hexagonal Zn3Al (space group P-6m2, no. 187) / HISS (remark: without LO-TO splitting) / top optical phonon 176 cm⁻¹
trigonal Y3AsTe2 (space group P-3m1, no. 164), +1.5% biaxial strain in the (0001) plane, other dimensions held / PET-OMat-S (machine-learned potential) (remark: without LO-TO splitting) / top optical phonon 191 cm⁻¹